formula  symmetry  case  theory  ionisation energy [eV]
anatase HfO2  I41/amd  (001) surface, 13.1 Å film  RPBE  5.73
rubidium hexafluoroantimonate  R-3  (11-20) surface plane, 11.6 Å film  PBEsol  9.64